Q: What does AM05 give for Zn4Cu in I4/mmm?
A: The cell volume per atom is 13.0 Å3/atom.

Q: What does PBEsol give for RbCsHCl in R3m (+1.6% (0001) biaxial strain)?
A: The cell volume per atom is 34.0 Å3/atom.